Simulation summary

Hf5Zr2C7 in I4/mmm by GGA-PBEsol → bulk modulus K 246 GPa
In7AlP4As4 in Cm, Sb_P defect (site 2 of 4), 1/12 substitution by vdW-DF3-opt1 (remark: doubtful: it includes the strain energy of another functional's geometry) → ΔE_sub 0.5 eV
beta-Sr2SiO4 in P21/c, In substituting for Si, 1 in 4 by optPBE-vdW (remark: doubtful: it includes the strain energy of another functional's geometry) → ΔE_sub 7.7 eV
Cs3RhF6 in R-3, neutral Rh interstitial, 30-atom cell by PBEsol+SOC → net spin magnetisation per cell 0.993 μB, largest local magnetic moment (spin contribution) 0.883 μB, maximum on-site orbital magnetic moment (absolute value) 0.140 μB
YSc4In3N8 in P2/m, Lu_Sc defect (site 2 of 2), 1/12 substitution by r²SCAN → ΔE_sub 0.2 eV
zinc molybdate in P2/c, Mg_Zn defect, 1/8 substitution by PET-MAD-S 1.6 (machine-learned potential) → ΔE_sub -3.0 eV
ZnCdW2Se8 in P2 by r²SCAN → formation energy per atom -0.2 eV/atom
Co2Ag3Al3 in Cm by PET-OMat-S (machine-learned potential) → average volume per atom 15 Å³/atom
(110)-oriented Zr2Ti2CrN5 surface in I4mm, film thickness 6.6 Å by HSE06 (remark: not the ground state) → E_vac − E_F 2.6 eV
NiPS in P21/c by MACE-MPA-0 (machine-learned potential) → formation energy per atom -0.4 eV/atom
Ca2AlNbO6 in P21/c, (010) surface, 8.1 Å film by HSE06 → electron affinity χ 2.5 eV
Rb2PdSe2 in Immm, Cs_Rb defect, 1/16 substitution by HSE06 (remark: doubtful: it includes the strain energy of another functional's geometry) → ΔE_sub 0.0 eV
Ba2AgZn3In4 in P-4m2 by GGA-PBEsol → DOS within ~0.4 eV of E_F 0.531 states/eV per atom
(100)-oriented Cs2TlVSe4 surface in I-42m, film thickness 12.7 Å by HSE06 → ionisation energy 5.7 eV
MnIr3 in I4/mmm, Fe_Mn defect, 1/8 substitution by r2SCAN+rVV10 → ΔE_sub 0.7 eV
YScAlInN4 in P2/m, neutral Sc_Al defect, calculated in a cell of 32 atoms by DD-RSH-CAM → theoretical widest band gap in the vicinity of the Fermi level 2.510 eV, theoretical occupied-unoccupied gap 2.510 eV